- ordered Zn₀.₅Cd₀.₅Cr₂S₄ in F-43m: PET-OMat-S (machine-learned potential) formation energy referenced to the Fd-3m phases of ZnCr₂S₄ and CdCr₂S₄ 6.865 meV atom⁻¹